Computed values

HfSn3Se8 (hafnium tin selenide), free-standing 2D crystal, under an in-plane biaxial strain of -1% | PBEsol | energy relative to the unstrained cell 2.165 meV/atom | mean in-plane stress, positive in tension -0.810 N/m
Ta2Nb2AsP3 (space group Cm), +1.2% isotropic strain within the (010) plane | PBEsol | energy relative to the unstrained cell 4.348 meV/atom | mean in-plane stress, positive in tension 3.799 GPa
TlAlSb2 (thallium aluminum antimonide) (space group P-4m2), shear strain of +4.5% between the [100] and [001] directions | PET-OMAD-S (machine-learned potential) | energy relative to the unstrained cell 5.112 meV/atom | shear stress 1.095 GPa
Mo2Re intermetallic (space group Fmmm), +2% (001) biaxial strain, out-of-plane dimension fixed | PET-OMat-S (machine-learned potential) | energy relative to the unstrained cell 22.71 meV/atom | mean in-plane stress, positive in tension 11.10 GPa
Mg2GeSnO6 (space group Cc), +1% isotropic strain within the (100) plane | PBE | energy relative to the unstrained cell 0.913 meV/atom | mean in-plane stress, positive in tension 1.340 GPa
tetradymite-type Sb2SeTe2, +3.6% strain applied along the [0001] axis | PBE+D3(BJ) | energy relative to the unstrained cell 3.760 meV/atom | uniaxial stress, positive in tension 1.087 GPa
Co3NiSi8 (cobalt nickel silicide) (space group C2/m), +0.8% isotropic strain within the (100) plane | GFN1-xTB (tight binding) | energy relative to the unstrained cell 1.299 meV/atom | mean in-plane stress, positive in tension 1.708 GPa
NiSi3P4 (space group I-42m), uniaxially strained by +4.5% along [110], zero transverse strain | PET-OMAD-S (machine-learned potential) | energy relative to the unstrained cell 18.46 meV/atom | uniaxial stress, positive in tension 7.420 GPa
Mg3SSe2 (space group P3m1), -1.5% strain applied along the [11-20] axis | SevenNet-l3i5 (machine-learned potential) | energy relative to the unstrained cell 0.896 meV/atom | uniaxial stress, positive in tension -0.747 GPa
alpha-K2CO3 (space group P6_3/mmc), -3% strain applied along the [0001] axis | SevenNet-0+D3(BJ) (machine-learned potential) | energy relative to the unstrained cell 0.854 meV/atom | uniaxial stress, positive in tension -0.561 GPa
w-BN (space group P6_3mc), shear strain of +3.38% between the [1-100] and [11-20] directions | PBEsol | energy relative to the unstrained cell 8.496 meV/atom | shear stress 13.67 GPa
Zn2SnGeO6 (space group R3), +2.25% biaxial strain in the (0001) plane | MACE-MPA-0 (machine-learned potential) | energy relative to the unstrained cell 12.22 meV/atom | mean in-plane stress, positive in tension 7.623 GPa
Al5GaP6 (aluminum gallium phosphide) (space group P31m), -1.6% isotropic strain within the (0001) plane | PET-MAD-S 1.6 (machine-learned potential) | energy relative to the unstrained cell 6.472 meV/atom | mean in-plane stress, positive in tension -3.221 GPa
ordered Sc0.8In0.2N (space group R-3m), -1.5% strain applied along the [11-20] axis | PBEsol | energy relative to the unstrained cell 3.175 meV/atom | uniaxial stress, positive in tension -5.776 GPa
CdZnSi2O6 (space group R3), +4.5% (0001) biaxial strain, out-of-plane dimension fixed | r2SCAN | energy relative to the unstrained cell 58.77 meV/atom | mean in-plane stress, positive in tension 19.94 GPa
Cs2RbAsBr6 (space group Fm-3m), +1.5% (001) biaxial strain, out-of-plane dimension fixed | PET-OMat-S (machine-learned potential) | energy relative to the unstrained cell 1.872 meV/atom | mean in-plane stress, positive in tension 0.449 GPa
TaV4WC6 (space group P-6), +1.6% biaxial strain in the (0001) plane | PET-OMat-S (machine-learned potential) | energy relative to the unstrained cell 9.262 meV/atom | mean in-plane stress, positive in tension 9.279 GPa
ZnSiN2 (space group R3m), +1.5% isotropic strain within the (10-10) plane | r2SCAN+rVV10 | energy relative to the unstrained cell 5.402 meV/atom | mean in-plane stress, positive in tension 5.429 GPa
ordered W0.5Mo0.5S2 (space group R3m), +1.5% strain applied along the [1-100] axis | MACE-MPA-0+D3(BJ) (machine-learned potential) | energy relative to the unstrained cell 3.242 meV/atom | uniaxial stress, positive in tension 3.914 GPa
Ti2HfCN2 (space group P3m1), +1% strain applied along the [0001] axis | PET-OMAD-S (machine-learned potential) | energy relative to the unstrained cell 1.070 meV/atom | uniaxial stress, positive in tension 3.428 GPa
IrAgCdSn intermetallic (space group P2_1), -1.6% isotropic strain within the (100) plane | PET-OMAD-S (machine-learned potential) | energy relative to the unstrained cell 5.362 meV/atom | mean in-plane stress, positive in tension -3.034 GPa
MgCd2ZnS4 (magnesium cadmium zinc sulfide) (space group P3m1), +2% strain applied along the [1-100] axis | PET-OMat-S (machine-learned potential) | energy relative to the unstrained cell 1.627 meV/atom | uniaxial stress, positive in tension 1.092 GPa
cubic CsPbBr3 (space group Pm-3m), +1.5% (001) biaxial strain, out-of-plane dimension fixed | LDA (remark: doubtful) | energy relative to the unstrained cell 3.335 meV/atom
Na2BiSbO6 (space group R3), +1% (0001) biaxial strain, out-of-plane dimension fixed | SCAN | energy relative to the unstrained cell 2.115 meV/atom | mean in-plane stress, positive in tension 2.766 GPa
ZnSiO3 (space group Cm), +1% isotropic strain within the (001) plane | PBEsol | energy relative to the unstrained cell 1.572 meV/atom | mean in-plane stress, positive in tension 2.829 GPa
BiTe (space group P-3m1), +1.5% shear strain between [0001] and [1-100] | PBE+D4 | energy relative to the unstrained cell 0.935 meV/atom | shear stress 0.599 GPa
rock-salt YN (space group Fm-3m), -0.8% biaxial strain in the (001) plane | PET-OMat-S (machine-learned potential) | energy relative to the unstrained cell 2.066 meV/atom | mean in-plane stress, positive in tension -2.855 GPa
Co2Al5 intermetallic (space group P6_3/mmc), +2.4% (0001) biaxial strain, out-of-plane dimension fixed | PET-MAD-S 1.6 (machine-learned potential) | energy relative to the unstrained cell 13.73 meV/atom | mean in-plane stress, positive in tension 6.480 GPa
MnZnO2 (manganese zinc oxide) (space group P3m1), -3% isotropic strain within the (0001) plane | rigid-ion Morse (force field) | energy relative to the unstrained cell 10.60 meV/atom | mean in-plane stress, positive in tension -4.724 GPa
VS2 (vanadium sulfide), free-standing 2D crystal, uniaxial strain of +3% in the sheet plane, transverse to the shortest primitive vector | PBEsol (remark: doubtful) | energy relative to the unstrained cell 7.633 meV/atom
SnZrO3 (tin zirconium oxide) (space group R3m), +0.5% isotropic strain within the (0001) plane | r2SCAN | energy relative to the unstrained cell 0.652 meV/atom | mean in-plane stress, positive in tension 1.406 GPa
ThCN (space group C2/m), -1% isotropic strain within the (100) plane | SevenNet-l3i5 (machine-learned potential) | energy relative to the unstrained cell 1.533 meV/atom | mean in-plane stress, positive in tension -1.435 GPa